- Si, substitutional Sc atom, net spin 1 μB at charge 0 and 0 μB at charge -1: r2SCAN (remark: this method missed its lab check) (-/0) thermodynamic transition level above the valence band edge 0.19 eV, (-/0) thermodynamic transition level below the conduction band edge 0.58 eV
- Sb_Sn defect in a free-standing SnO monolayer: rev-vdW-DF2 (remark: one charge is never the lowest in HSE06 (negative U); such values missed their lab check) (0/+) thermodynamic transition level above the valence band edge 2.04 eV, (0/+) thermodynamic transition level below the conduction band edge 1.01 eV, ε(+1/0) − E_vac -3.54 eV, (-/0) thermodynamic transition level above the valence band edge 2.10 eV, (-/0) thermodynamic transition level below the conduction band edge 0.94 eV, ε(0/-1) − E_vac -3.48 eV
- 3-atom Al nanocluster on the (0001) face of 4H-SiC, with one hydrogen atom bound to each outermost silicon atom, unreacted with the surface: rev-vdW-DF2 (remark: the same calculation in r2SCAN+rVV10 missed its lab check; the flat form isn't level) energy of the heaped or upright form less the flat-lying form -0.03 eV
- Si at the Σ9 symmetric tilt grain boundary with [1-10] tilt axis and (221) habit plane in fcc Rh, most stable interstitial site, one solute atom per 0.87 nm²: r2SCAN (remark: this method missed its lab check) E_seg vs. substitutional solute in bulk Rh (E_seg < 0: segregation favored) -0.52 eV
- wurtzite CdS (P63mc), B interstitial: G0W0 from r²SCAN + r²SCAN+rVV10 relaxation energies (remark: a lower state may be missing; a doubtful quasiparticle; not converged with the cell's size; not checked against measurements) (0/+) thermodynamic transition level above the valence band edge 2.33 eV
- V_O filled by one H in amorphous In-Zn-O, In:Zn = 1:1, mean over sites: DD-PBE0 (remark: a learned potential made the glass; not checked against measurements) H incorporation energy per atom in the vacancy, referenced to H2 gas, charge 0 when empty and +1 when filled, Fermi level at the CBM (negative is favorable) -0.30 eV, H incorporation energy per atom in the vacancy, referenced to H2 gas, charge +2 when empty and +1 when filled, Fermi level at the CBM (negative is favorable) -0.61 eV
- a-SiCN:H with 39 at.% H (modeled as Si36N22C28H54), reaction Si-CH3 + HCl → Si-Cl + CH4 of one molecule with one Si-CH3 bond, at one 1.87 Å bond picked as typical, with the attacked Si bonded to 1 H and 3 C, and the leaving C to 3 H and 1 Si at angles of 105°, 113° and 114° to the bond: rev-vdW-DF2 on r²SCAN+rVV10 geometries (remark: barely checked against measurements; the glass is a bond-switching model; probably about 0.2 eV too low, to judge by coupled cluster on molecules; the highest of 2 saddles; a higher saddle may lie on the way) transition-state energy relative to the gas-phase molecule and pristine glass 0.93 eV, activation barrier ΔE‡ referenced to the molecule's most stable precursor state at the bond 1.53 eV
- the gas-phase dissociative electron attachment e⁻ + MoOCl(OH) → MoOCl⁻ + OH: ωB97M-V//ωB97X-D3(BJ) (remark: not checked against measurements; a ground state's spin is unsure) 0 K thermochemical limit for the reaction 3.04 eV
- low quartz (SiO2), F substitutional on O, charge -1, atom: Si with 3 O at 1.67 to 1.74 Å, 1 F at 1.72 Å and 1 Si at 2.41 Å, 1.2 Å from the defect: r2SCAN net Bader charge on Si in the ground state 2.87 e, shift in the QTAIM atomic charge of Si from its value in the defect-free crystal -0.36 e
- Pd3Bi intermetallic (Pmma), r2SCAN structure, axes c < b < a: LAK + Boltzmann transport with a constant mean free path (remark: not checked against measurements) orbital MR (B ⊥ I, Bλ = 100 T nm, three-axis average) 3.0 %, orbital MR (B ⊥ I, Bλ = 1000 T nm, three-axis average) 59 %, longitudinal orbital MR (three-axis average, field × mean free path = 100 T nm) 1.7 %, longitudinal orbital MR (three-axis average, field × mean free path = 1000 T nm) 23 %
- monoclinic (P21/c) HfO2 with Gd on 12.5% of the cation sites and Ta on 12.5% of the cation sites, stress-free, one quasi-random Hf24Gd4Ta4O64 cell: LDA (remark: not checked against measurements) pseudocubic short-axis length 5.072 Å, intermediate pseudocubic lattice parameter 5.180 Å, longest pseudocubic lattice parameter 5.222 Å
- free-standing fluorite-type CeO2 (Fm-3m) nanosheet with (111) faces and 5 cation layers, with 1 × (O replaced by 2 F) on each face per 51 Å² cell: one-shot HSE06 on r²SCAN+rVV10 orbitals and geometries (remark: not checked against measurements; one-shot gaps come out too wide in this compound; the k-mesh can miss a band edge) electron affinity measured from the bulk EC to the mean of the two surface vacuum levels 3.93 eV
- C (Fd-3m), pair made of a substitutional As atom and a substitutional O atom, in its lowest form at each charge: HSE06 (remark: the pair may not be bound) formation enthalpy change ΔHf of the defect (q = +2, EF = E_VBM) at -1.5% hydrostatic volumetric strain 585 meV, formation enthalpy change ΔHf of the defect (q = +2, EF = E_VBM) at +1.5% hydrostatic volumetric strain -572 meV, formation energy at -1% strain under [110] uniaxial stress relative to the unstrained crystal, charge state +2, energetically most favourable orientation, Fermi level at the valence band maximum 363 meV, formation energy at +1% strain under [110] uniaxial stress relative to the unstrained crystal, charge state +2, energetically most favourable orientation, Fermi level at the valence band maximum -340 meV
- In-Ga-Zn oxide (amorphous, 10:1:1 metal atomic ratio), O atom (bonded to 3 In and 1 Zn; 3.26 Å from the defect) at interstitial H (charge -1; as a hydroxyl; nearest metals In at 2.6 Å, Ga at 2.7 Å, In at 2.7 Å, In at 3.1 Å and Zn at 3.2 Å): r2SCAN (remark: such values missed their lab check; a learned potential made the glass; metals trap two of the electrons, and in HSE06 such forms are almost never as stable as charge +1; includes a lasting rearrangement of the glass) ¹⁷O quadrupole coupling constant (C_Q) 1.85 MHz, electric field gradient asymmetry parameter 0.67
- amorphous InGaZnO4 with a low mass density of 4.75 g cm⁻³, O atom (bonded to 2 In and 1 Ga; 2.89 Å from the defect) at an O vacancy (charge +2; the missing O was bonded to 2 In and 1 Zn; nearest metals In at 2.5 Å, Zn at 2.6 Å, In at 2.7 Å, Ga at 3.3 Å and Ga at 3.6 Å): LAK on r²SCAN geometries (remark: such values missed their lab check; a learned potential made the glass; the structure isn't a minimum in HSE06; includes a lasting rearrangement of the glass) ¹⁷O quadrupole coupling constant (C_Q) 6.44 MHz
- NH3* dissociation to NH2* + H* on CH2CHCH2/Mo(110) with 2.7 CH2CHCH2 species/nm², 1.12 nm² cell: optB88-vdW//rev-vdW-DF2 (remark: not checked against measurements) reaction energy relative to isolated adsorbed species, without coadsorbate interactions -0.96 eV
- polar Pca2₁ Hf0.5Zr0.5O2 containing Fe on 18.8% of cation sites together with compensating O-site vacancies on 4.69% of O sites, stress-free, one quasi-random Hf13Zr13Fe6O61 cell, uniform polarization reversal through the tetragonal structure: r²SCAN+rVV10 (remark: an electronic state is unsure; the tetragonal structure is no minimum here, so the path may pass by others) transition-state cell volume normalized per cation site 33.03 Å³, theoretical band gap (at the transition state) 1.56 eV
- clean m-HfO2(-111), Zr atom (bonded to 4 Cl, and to 2 O of the surface) of intact adsorbed ZrCl4, coverage 0.76 per nm²: HSE06 ΔSCF on r²SCAN+rVV10 geometries (remark: its lab check passed, but had no case like this; partly dissociated, with a bond stretched by over 18%; its calibration, in a metal, may not carry over; less sure for a transition metal in a compound) Zr 3d5/2 binding energy (referenced to the vacuum level of the adsorbate-free surface, calibrated to one measured line) 187.58 eV
- Si substituting for Co at the coincidence interface of Si-terminated CoSi2(111) with bcc Ta(110), one antisite atom per 1.22 nm², matched at 5:8 surface cells, rotated by 24.7°, Ta strained by 0.5% and -1.5%: PBEsol (remark: the same calculation in r2SCAN missed its lab check; an idealized interface, with no sites tried inside the Ta; the conductor would break within itself first) change in work of separation per antisite atom after Rice and Wang, antisite on the Ta fracture surface, negative if embrittling -0.51 eV
- dissociative electron attachment to gas-phase MoF4(OH) forming OH⁻ and MoF4: ωB97M-V//ωB97X-D3(BJ) (remark: not checked against measurements) 0 K thermochemical limit for the reaction 1.56 eV
- fluorine loss from adsorbed SiH2F (SiH2F* → SiH2* + F*) on the Mo/Si-terminated (110) slab of tetragonal MoSi2: harmonic transition-state theory on r²SCAN+rVV10//rev-vdW-DF2 (remark: the same calculation in rev-vdW-DF2 missed its lab check on barriers) log10 of the forward rate constant in s⁻¹ at 200 °C 2.7, log10 of the forward rate constant in s⁻¹ at 300 °C 4.6, log10 of the forward rate constant in s⁻¹ at 400 °C 5.9, log10(k_rev/s⁻¹) at 300 °C, per site at unit coverages 5.0
- In/Gd co-substituted wurtzite AlN with cation-site fractions of 4.17% In and 4.17% Gd, stress-free, one quasi-random Al44In2Gd2N48 cell: r2SCAN (remark: the same calculation in r2SCAN+rVV10 missed its lab check) thickness-mode electromechanical coupling coefficient kt² 6.5 %
- BeTe (F-43m), slip by 1/2[1-10] on (110): LDA on r²SCAN geometries (remark: not checked against measurements) γus (normal relaxation only) 1454 mJ/m²
- a-Al2O3 slab with 7.2 surface OH per nm², inhibitor layer of pentanenitrile (bound by BuCN + H* → C5H10N*), 1.11 nm² cell: rev-vdW-DF2//r²SCAN+rVV10 (remark: r2SCAN+rVV10 missed its lab check on layers' densities and losses; one patch of a glass that a learned potential made; sensitive to the site; the slab has a lower form; this layer may not form) saturation density of molecules, until sites are exhausted or further molecules bind over 0.5 eV more weakly than the first 4.5 molecules per nm²